Co diffusion along the Σ5 (310)[001] symmetric tilt grain boundary in fcc Ir was studied in RPBE (remark: the same calculation in r2SCAN missed its lab check), where its diffusion barrier of the Co interstitial or interstitialcy along [001] equals 1.22 eV and its diffusion barrier of the Co interstitial or interstitialcy along [1-30] equals 1.53 eV. diffusion of Co along the (11-23)[1-100] symmetric tilt GB in hcp Ru was studied in RPBE (remark: the same calculation in r2SCAN missed its lab check; may depend on the cell's width), where its diffusion barrier of the Co interstitial or interstitialcy along [11-2-2] equals 1.31 eV.